crystal	space group	case	theory	result
ordered Si0.5Ge0.5	F-43m, cubic	knocked-on silicon atom, bonded to 4 Ge, 144-atom cell at 0 K, kicked along [0.34 0.92 -1], 49° from pointing at a bonded neighbour, on a line that passes 1.0 Å from the Si atom 3.8 Å ahead, one trajectory after a recoil of 10.9 eV	r²SCAN molecular dynamics	PKA displacement magnitude Δr(t = 415.38 fs) 4.58 angstrom
silicon	Fd-3m, cubic	knocked-on silicon atom, bonded to 4 Si, 144-atom cell at 0 K, kicked about 3° off [110], 37° from pointing at a bonded neighbour, on a line that passes 0.2 Å from the Si atom 3.8 Å ahead, one trajectory after a recoil of 14.3 eV	r²SCAN molecular dynamics	PKA displacement magnitude Δr(t = 3.42 fs) 0.34 angstrom; PKA displacement magnitude Δr(t = 5.78 fs) 0.56 angstrom; PKA displacement magnitude Δr(t = 8.3 fs) 0.78 angstrom; PKA displacement magnitude Δr(t = 11.06 fs) 1.00 angstrom; PKA displacement magnitude Δr(t = 17.31 fs) 1.41 angstrom; PKA displacement magnitude Δr(t = 25.85 fs) 1.92 angstrom
germanium	Fd-3m, cubic	knocked-on germanium atom, bonded to 4 Ge, 144-atom cell at 0 K, kicked along [-0.04 -0.73 1], 35° from pointing at a bonded neighbour, on a line that passes 0.6 Å from the Ge atom 4.0 Å ahead, one trajectory after a recoil of 51.4 eV	r²SCAN molecular dynamics	PKA displacement magnitude Δr(t = 669.55 fs) 3.48 angstrom; PKA displacement magnitude Δr(t = 999.03 fs) 4.89 angstrom; PKA displacement magnitude Δr(t = 1494.67 fs) 4.41 angstrom
magnesium oxide	Fm-3m, cubic	knocked-on oxygen atom, bonded to 6 Mg, 184-atom cell at 0 K, kicked about 3° off [110], 44° from pointing at a bonded neighbour, on a line that passes 0.2 Å from the O atom 3.0 Å ahead, one trajectory after a recoil of 20.6 eV	r²SCAN molecular dynamics	PKA displacement magnitude Δr(t = 27.66 fs) 2.40 angstrom; PKA displacement magnitude Δr(t = 43.52 fs) 2.82 angstrom; PKA displacement magnitude Δr(t = 62.27 fs) 2.87 angstrom; PKA displacement magnitude Δr(t = 92.27 fs) 2.62 angstrom; PKA displacement magnitude Δr(t = 139.59 fs) 2.79 angstrom; PKA displacement magnitude Δr(t = 208.84 fs) 2.86 angstrom
silicon nitride	-	knocked-on silicon atom, β-Si3N4 structure, bonded to 4 N, 182-atom cell at 0 K, kicked about 3° off [11-20], 25° from pointing at a bonded neighbour, on a line that passes 0.7 Å from the N atom 1.6 Å ahead, one trajectory after a recoil of 39.1 eV	r²SCAN molecular dynamics	PKA displacement magnitude Δr(t = 36.65 fs) 2.55 angstrom; PKA displacement magnitude Δr(t = 56.15 fs) 2.44 angstrom; PKA displacement magnitude Δr(t = 82.54 fs) 1.75 angstrom; PKA displacement magnitude Δr(t = 123.12 fs) 0.40 angstrom; PKA displacement magnitude Δr(t = 186 fs) 0.79 angstrom; PKA displacement magnitude Δr(t = 276.76 fs) 0.78 angstrom
aluminum nitride	P6_3mc, hexagonal	knocked-on nitrogen atom, wurtzite structure, bonded to 4 Al, 192-atom cell at 0 K, kicked along [-0.79 -0.21 1 -0.34], 40° from pointing at a bonded neighbour, on a line that passes 1.2 Å from the Al atom 1.5 Å ahead, one trajectory after a recoil of 29.7 eV	r²SCAN molecular dynamics	PKA displacement magnitude Δr(t = 26.51 fs) 2.74 angstrom; PKA displacement magnitude Δr(t = 38.72 fs) 3.07 angstrom; PKA displacement magnitude Δr(t = 58.17 fs) 3.38 angstrom; PKA displacement magnitude Δr(t = 86.35 fs) 2.89 angstrom; PKA displacement magnitude Δr(t = 131.71 fs) 2.18 angstrom; PKA displacement magnitude Δr(t = 196.92 fs) 2.85 angstrom
alumina	-	knocked-on aluminum atom, corundum structure, bonded to 6 O, 190-atom cell at 0 K, kicked along [0.05 0.95 -1 -0.04], 38° from pointing at a bonded neighbour, on a line that passes 0.8 Å from the O atom 4.3 Å ahead, one trajectory after a recoil of 17.2 eV	r²SCAN molecular dynamics	PKA displacement magnitude Δr(t = 36.51 fs) 2.06 angstrom; PKA displacement magnitude Δr(t = 56.94 fs) 2.39 angstrom; PKA displacement magnitude Δr(t = 83.19 fs) 2.72 angstrom; PKA displacement magnitude Δr(t = 120.68 fs) 2.78 angstrom; PKA displacement magnitude Δr(t = 180.68 fs) 2.55 angstrom
hafnium oxide	-	knocked-on oxygen atom, monoclinic baddeleyite structure, axes a < b < c, β = 99°, bonded to 3 Hf, 192-atom cell at 0 K, kicked about 3° off the line of one of its bonds, away from that neighbour, 33° from pointing at a bonded neighbour, 112° from the c axis, on a line that passes 1.0 Å from the O atom 2.3 Å ahead, one trajectory after a recoil of 29.7 eV	r²SCAN molecular dynamics	PKA displacement magnitude Δr(t = 2.97 fs) 0.55 angstrom; PKA displacement magnitude Δr(t = 4.18 fs) 0.75 angstrom; PKA displacement magnitude Δr(t = 5.45 fs) 0.94 angstrom; PKA displacement magnitude Δr(t = 8.44 fs) 1.24 angstrom; PKA displacement magnitude Δr(t = 12.98 fs) 1.60 angstrom; PKA displacement magnitude Δr(t = 19.21 fs) 2.05 angstrom